[r²SCAN] WMo(100) surface [P4/nmm, No. 129], film thickness 6.7 Å: surface energy = 3.35 J/m2
[MS-PBEl] Ba2Au3Zn4Al [P-4m2, No. 115], neutral Al vacancy (V_{Al}), supercell size: 40 atoms: density of states within about 0.4 eV of the Fermi level = 0.495 states/eV per atom
[r²SCAN] SnGe3C2(11-20) surface [P3m1, No. 156], film thickness 5.4 Å: mean distance to the nearest neighbour = 1.928 Å, distance between the film's outermost nuclei = 4.091 Å, shortest distance between two atoms = 1.489 Å
[HISS] alpha-PbO2 [Pbcn, No. 60]: theoretical widest gap near the Fermi level = 0.816 eV, theoretical gap between filled and empty levels = 0.816 eV; vs experiment: PbO2 (β, P42/mnm): optical gap 1.7 eV
[mBEEF] CrRh8(100) surface [I4/mmm, No. 139], film thickness 8.0 Å (remark: doubtful: it includes the strain energy of another functional's geometry): surface energy = 2.42 J/m2
[r²SCAN] fcc Ir, substitutional Zr impurity (Zr_{Ir}), site fraction 1/27: lattice constant a = 3.861 Å, mean distance from the doped site to its 12 nearest neighbours = 2.730 Å, change in volume per atom = 1.349 %
[GGA-PBEsol] SC16 GaAs: formation energy = -0.19 eV/atom; vs experiment: GaAs (F-43m): formation enthalpy -17 kcal/mol (298 K)
[r²SCAN] Zr3Ir2AuAl3(10-10) surface [P-62m, No. 189], film thickness 18.9 Å: mean distance to the nearest neighbour = 2.668 Å, distance between the film's outermost nuclei = 17.39 Å, shortest distance between two atoms = 2.566 Å
[GGA-PBEsol] TiPt2Ga [Pmmn], neutral Ga vacancy, 32-atom cell, from the pure elements: formation energy = 1.38 eV
[GGA-PBEsol] RbNa5As2 [P3m1, No. 156]: reflectance at 589 nm = 38.88 %, refractive index at 589 nm = 3.332, extinction coefficient at 589 nm = 1.744, refractive index at 193 nm = 0.659, extinction coefficient at 193 nm = 1.237
[SevenNet-0 (machine-learned potential)] CuTiGe [I4/mmm], (001) surface, 13.0 Å film: surface energy = 1.09 J/m2
[HSE] Sr5InGa5 [P-6m2]: density of states within about 0.4 eV of the Fermi level = 0.467 states/eV per atom
[GGA-PBEsol] SnGe3Si2N8 [C2/m, No. 12], neutral N vacancy (V_{N}) (next to 1 Ge, 2 Si and 1 Sn), 28-atom supercell, referenced to the pure elements: formation energy = 2.23 eV
[r²SCAN] Ti2SiMoC4 [P3m1]: lattice constant a = 3.235 Å, lattice constant c = 10.88 Å
[r²SCAN] Zn3Ga2Se6 [R3, No. 146], As-on-Se substitution (As_{Se}) (site 1 of 4), site fraction 1/18: lattice constant a = 6.841 Å, lattice constant c = 19.44 Å, mean distance from the doped site to its 4 nearest neighbours = 2.412 Å, change in volume per atom = -0.376 %
[HISS] Nb4MnFe3 [Im-3m, No. 229]: net magnetic moment = 0.53 μB/atom
[optPBE-vdW] ScRuNiSi2(100) surface [I-4m2, No. 119], film thickness 7.7 Å: work function = 4.62 eV
[r²SCAN] In3Sn3Se8 [R-3m, No. 166]: density of states within about 0.4 eV of the Fermi level = 0.377 states/eV per atom
[GGA-PBEsol] TaH2 [Fm-3m]: volume = 7.6 Å³/atom
[r²SCAN] Ti4Ga5Sn(110) surface [P4/m, No. 83], film thickness 9.0 Å: surface energy = 1.97 J/m2
[GGA-PBEsol] LaSc5Rh4 [P4/mmm, No. 123]: density of states within about 0.4 eV of the Fermi level = 0.667 states/eV per atom
[DFT-LDA] Si4Sn3Ge [P-43m]: density of states within about 0.4 eV of the Fermi level = 0.028 states/eV per atom
[HSE] Y5Sc3 [P4mm, No. 99], neutral Sc vacancy (V_{Sc}) (next to 4 Sc and 8 Y), Y-rich environment, 32 atoms per supercell (remark: doubtful: it includes the strain energy of another functional's geometry): formation energy = 1.95 eV
[DD-RSH-CAM] ZnTe [F-43m], Zr substituting for Zn, 1 in 16: theoretical widest gap near the Fermi level = 1.357 eV, theoretical gap between filled and empty levels = 1.104 eV, net spin moment of the cell = 2 μB, largest spin moment on one atom = 1.117 μB; vs experiment: undoped ZnTe (zinc blende, F-43m): band gap 2.25 eV
[DFT-LDA] Cr3CN [Cmcm], (110) surface, 10.5 Å film: work function = 4.50 eV
[MACE-MPA-0 (machine-learned potential)] fcc Co(110) surface, film thickness 11.0 Å: surface energy = 2.62 J/m2; vs experiment: Co (Fm-3m): mean surface energy 2.282 J/m² (high temperature, near melting point)
[r²SCAN] NaLuSe2(10-10) surface [R-3m, No. 166], film thickness 10.4 Å: mean distance to the nearest neighbour = 2.714 Å, distance between the film's outermost nuclei = 9.411 Å, shortest distance between two atoms = 2.559 Å
[HSE06+D3(BJ)] TaSe2 [P-6m2, No. 187], Pt-on-Ta substitution (Pt_{Ta}) (site 3 of 3), Pt doping level: 6.25% (remark: doubtful: the cells may differ in a second way, such as a distortion that only some of them made, so their differences needn't come from the stated change): density of states within about 0.4 eV of the Fermi level = 0.356 states/eV per atom
[GGA-PBEsol] SrLaIn [P63/mmc]: theoretical gap between filled and empty levels = 0.000 eV
[MACE-MPA-0 (machine-learned potential)] Co3Cu5 [R-3m, No. 166]: elastic constant C44 = 51.42 GPa, Poisson's ratio (Hill average) = 0.316, longitudinal speed of sound in a polycrystal = 5.207 km/s, transverse speed of sound in a polycrystal = 2.702 km/s, elastic Debye temperature = 398.3 K
[DFT-LDA] NiHfAs2(100) surface [P4/nmm, No. 129], film thickness 9.5 Å: work function = 4.67 eV
[HSE] Hf5C4N [Immm], (010) surface, 9.2 Å film: density of states within about 0.2 eV of the Fermi level = 0.150 states/eV per atom